Simulation summary

a-InGaZnO₄ obtained at a quenching rate of 270 K ps⁻¹, O atom (bonded to 2 In and 2 Zn; 2.88 Å from the defect) at an O vacancy (charge 0; the missing O was bonded to 1 In, 1 Ga and 2 Zn; nearest metals Zn at 1.8 Å, Ga at 1.9 Å, In at 2.0 Å, Zn at 2.5 Å and Zn at 3.7 Å) by LAK on r2SCAN geometries (remark: such values missed their lab check; a learned potential made the glass) → ¹⁷O quadrupolar coupling constant C_Q 1.74 MHz